At the r²SCAN level, CsMg4Ga5Te12 (space group P1) shows a bulk modulus B0 of 25 GPa.
At the r²SCAN level, MgNiSi (space group P4/nmm) shows a bulk modulus B0 of 100 GPa.
According to r²SCAN, Cd15PdTe15 (space group Pc) has a bulk modulus B0 of 41 GPa.
According to r2SCAN+rVV10, LuCdAsSe (space group P6_3mc) has a bulk modulus B0 of 68 GPa.
At the r²SCAN level, ScTiN2 (space group I4_1/amd) shows a bulk modulus B0 of 252 GPa.
At the r²SCAN level, MgSc4Al6O16 (space group Cm) shows a bulk modulus B0 of 160 GPa.
At the r²SCAN level, LaAlGe3O9 (space group R-3) shows a bulk modulus B0 of 164 GPa.
At the r2SCAN+rVV10 level, Ba4Sb2Te (space group Cc) shows a bulk modulus B0 of 30 GPa.
At the r²SCAN level, ScFe4Zn (space group P6_3mc) shows a bulk modulus B0 of 125 GPa.
According to r2SCAN+rVV10, HfSb2 (space group P4/nmm) has a bulk modulus B0 of 97 GPa.
At the r2SCAN+rVV10 level, Mg7Zn8AlOF31 (space group Cm) shows a bulk modulus B0 of 113 GPa.
According to r²SCAN, Ba4Al6O12(O2) (space group Cmc2_1) has a bulk modulus B0 of 83 GPa.
At the r2SCAN+rVV10 level, Nb2SiTe4 (space group P2_1/c) shows a bulk modulus B0 of 40 GPa.
At the r²SCAN level, ordered Mg0.8Cd0.2S (space group I-4m2) shows a bulk modulus B0 of 60 GPa.
According to r²SCAN, LiY4Si3 (space group I4/mcm) has a bulk modulus B0 of 71 GPa.
At the r2SCAN+rVV10 level, Na2Si4O9 (space group P-1) shows a bulk modulus B0 of 34 GPa.
According to r²SCAN, TaCo3 (space group P6_3/mmc) has a bulk modulus B0 of 211 GPa.
At the r2SCAN+rVV10 level, La2YMgO5Cl (space group Pcca) shows a bulk modulus B0 of 98 GPa.
According to r²SCAN, Gd2Ge2O7 (space group Fd-3m) has a bulk modulus B0 of 211 GPa.
At the r²SCAN level, Li5ScF8 (space group P4_332) shows a bulk modulus B0 of 55 GPa.
According to r²SCAN, TiAl2Si (space group Pmma) has a bulk modulus B0 of 112 GPa.
According to r²SCAN, Fe2Co2BeAs2 (space group I4/m) has a bulk modulus B0 of 119 GPa.
At the r²SCAN level, GeSbTe2I (space group R-3m) shows a bulk modulus B0 of 19 GPa.
At the r2SCAN+rVV10 level, Cs3TeSe (space group P-6) shows a bulk modulus B0 of 14 GPa.